| compound | symmetry | method | result |
|---|---|---|---|
| BST 50/50 (BaSrTi2O6) | #123 | r2SCAN | energy separation ΔE to the next valence band 0.00 eV |
| CuAuF4 | #2 | r2SCAN | stiffness matrix element C24 -5.1 GPa; stiffness matrix element C25 6.6 GPa; stiffness matrix element C26 -3.2 GPa; stiffness matrix element C34 -18.1 GPa; stiffness matrix element C35 24.6 GPa; stiffness matrix element C36 -5.8 GPa |
| BiScWO6 | P-31c | r2SCAN | atomic volume 13.3 Å3/atom |
| Dy2Pt9Ge3 | C2/c | r2SCAN | Fermi-level DOS projected onto Dy 5d orbitals (per eV per Dy atom) 0.26; Fermi-level DOS projected onto Pt 5d orbitals (per eV per Pt atom) 0.27; Fermi-level DOS projected onto Ge 4s orbitals (per eV per Ge atom) 0.063; Fermi-level DOS projected onto Ge 4p orbitals (per eV per Ge atom) 0.27 |
| Hf2ON2 | C2/c | r2SCAN | CBM effective mass 1.90 m₀ |
| GeTeCl | #2 | r2SCAN+rVV10 | hole effective mass along a direction 18° from [11−1] 0.091 m₀; effective hole mass along a direction 17 degrees from the crystallographic b axis 0.46 m₀; hole effective mass along a direction 18° from [101] 7.0 m₀ |
| Sc3FeCo8 | #160 | r2SCAN | ρλ product along the least favorable axis 15.8 ×10⁻¹⁶ Ω m²; charge-current spin polarization P_j 39 % |
| Mn3Au5 | #12 | r2SCAN | DOS(E_F) 0.34 per eV per atom |
| C12H12N4O7 | #4 | r2SCAN + spin-orbit coupling | energy separation of the spin-split valence bands 0.00 meV; conduction-band spin splitting 0.00 meV |
| LiIn2VCl5 | Cmc21 | r2SCAN+U+rVV10 shifted to the HSE06 gap | computed E_onset − E_g 0.05 eV; direct optical absorption onset E_onset at 10 μm⁻¹ 4.08 eV; absorption coefficient at 589 nm from direct transitions 0.00 per μm; theoretical maximum power conversion efficiency of a 0.5 μm thick solar cell from direct absorption 15.0 % |
| Cs2Au2SnS4 | #70 | r2SCAN + spin-orbit coupling | SOC-corrected r2SCAN band gap 2.20 eV |
| Sc3ZrBi2 | #115 | r2SCAN | bulk modulus K 75 GPa |